At the DFT-r2SCAN level, LaPdNH$_{2}$ [P4/mmm] shows a bulk modulus K of 136 GPa.
At the DFT-r2SCAN level, Lu$_{2}$ZnSe$_{4}$ [P6$_{3}$mc] shows a bulk modulus K of 62 GPa.
At the r2SCAN+U level, AgV$_{2}$O$_{6}$ [Pbcn] shows a bulk modulus K of 125 GPa.
At the r2SCAN+rVV10 level, LuBi2InS6 [Pmn21] shows a bulk modulus K of 47 GPa.
At the DFT-r2SCAN level, CsRbSi$_{2}$Te$_{4}$ [Fmm2] shows a bulk modulus K of 9 GPa.
At the DFT-r2SCAN level, CsPt$_{8}$Si$_{8}$ [P$\bar{1}$] shows a bulk modulus K of 130 GPa.
At the DFT-r2SCAN level, Ti$_{4}$Ag$_{4}$C$_{3}$ [R$\bar{3}$m] shows a bulk modulus K of 140 GPa.
According to DFT-r2SCAN, Hf5Ge3Si2O20 [I-4] has a bulk modulus K of 245 GPa.